With DFT (PBEsol), we obtain for the (001) facet of rock-salt HfN in Fm3̄m, #225 (9.0 Å film) a mean nearest-neighbour (NN) spacing of 2.178 Å, a film thickness t from the outermost nuclear positions of 6.843 Å and a shortest interatomic distance of 2.105 Å.